Hf$_{2}$Cu$_{5}$Zn$_{5}$ (Pmmm, orthorhombic) by r2SCAN → average Bader volume of Hf 15.8 Å3, average Bader volume of Cu 13.8 Å3, average Bader volume of Zn 13.9 Å3